Computed values

| Formula | Space group | Method | Calculated bandgap energy [eV] |
|---|---|---|---|
| CsWO<sub>3</sub>F | P1, No. 1 | HSE06 | 3.19 |
| ScIn2P3S12 | I-4 | HSE06 | 2.84 |